| compound | space group | case | functional | remark | result | experiment |
|---|---|---|---|---|---|---|
| tetragonal O4TiZn2 | - | Fe_Zn defect (4-fold site), 1 in 8 | DD-RSH-CAM | - | calculated widest gap near the Fermi level 3.878 eV; calculated gap between filled and empty levels 3.878 eV; net spin moment of the cell 4 μB; largest spin moment on one atom 3.609 μB | undoped O4TiZn2 (cubic inverse spinel, Fd-3m): optical gap = 3.44 eV (direct Tauc plot, phase assigned within multiphase powder, diffuse reflectance Tauc plot) |
| tetragonal Mg2Pd5Y | No. 139 | - | optB88-vdW | - | density of states within about 0.4 eV of the Fermi level 0.335 states/eV per atom | - |
| (010)-oriented orthorhombic AgHgIS surface | No. 19 | 3.8 Å film | HSE06 | - | mean distance to the nearest neighbour 2.485 Å; distance between the film's outermost nuclei 2.027 Å; shortest distance between two atoms 2.354 Å | - |
| monoclinic Ga2SSe | No. 10 | 2D sheet, 1 layer | MS0 | - | calculated smallest direct gap 2.670 eV | - |
| (101)-oriented tetragonal Cu2La2Mg surface | No. 127 | 3.5 Å film | r2SCAN | - | surface energy 1.1 J/m2 | - |
| trigonal Mo2Se6Ti | No. 156 | V_Mo^0 defect (site 1 of 2), 36-atom cell | r2SCAN+rVV10 | - | mean outward shift of the defect site's first shell of neighbours 0.004 Å; largest shift of a host atom 0.061 Å | - |
| rhombohedral Ti2W5 | No. 166 | - | MS-B86bl | doubtful: it includes the strain energy of another functional's geometry | formation energy -0.1 eV/atom | - |
| (100)-oriented tetragonal GeVY surface | No. 129 | 5.8 Å film | LDA | doubtful: it includes the strain energy of another functional's geometry | surface energy 2.0 J/m2 | - |